Calculated properties

Formula; Symmetry; System; Functional; Remark; Result
FeAs2O6; P-31m; -; r²SCAN+U; -; calculated min. direct gap 1.87 eV
KNa3WO5; C2/m; -; r2SCAN; -; bulk elastic modulus 55 GPa
YVO4; I41/amd; ion: H, by: interstitial, directions: 3; a search for hops corrected in HSE06 (with a learned potential, which alone relaxed some or all structures); -; Em (H_i, 3D, HSE06) 0.624 eV
Zn4TeSe3; Pmm2; (010) surface plane, slab: large; the study of adsorption in HSE06+D4 (starting from r²SCAN+rVV10's structures); -; CO adsorption energy (HSE06+D4) -0.54 eV
Cd4HgS5; R3m; -; r2SCAN; -; E_form -0.69 eV atom⁻¹
ZnCd2Te3; Cc; -; HSE06; -; calculated VBM–CBM gap 1.69 eV
double perovskite IrCeSr2O6; -; -; r²SCANh; -; "largest site-resolved magnetic moment 0.50 μB; saturation magnetisation μ_0M_s 0.08 T; energy of the lowest non-ferromagnetic order relative to the ferromagnetic state 3 meV per magnetic atom"
Al4C2SeS; Pc; -; HSE06; -; "calculated min. direct gap 3.36 eV; calculated band gap including spin-orbit coupling 3.34 eV"
HoHCl2; P63/mmc; -; HSE06; 4f levels left out; calculated VBM–CBM gap 5.40 eV
V3O5; P2/c; (310) surface; r²SCAN+U; -; surface energy per unit area 1.26 J/m2
FeMo4Ta5; R-3m; -; r2SCAN; -; "D_calc 13.78 g/cm^3; energy relative to competing phases 34 meV per atom; E_coh 6.84 eV atom⁻¹; density of states at the Fermi energy 0.55 per eV per atom"
SnW17Se36; P-6m2; -; r²SCAN+rVV10; -; "G-modulus 35 GPa; Young's modulus E 86 GPa"